With PBEsol on HSE06 geometries, we obtain for the aluminum-silver pair (AlZn–AgZn) in wurtzite zinc oxide (charge +1, spin 1/2, about C1 symmetry, nucleus: Zn with 4 O at 1.96 to 1.99 Å, 3.36 Å from the atom with the most spin) (remark: the isotropic part lacks core polarization) a ⁶⁷Zn isotropic hyperfine interaction A$_{iso}$ of -5.20 MHz and an axial component (A∥ − A$_{iso}$)/2 of the ⁶⁷Zn hyperfine tensor of 1.13 MHz.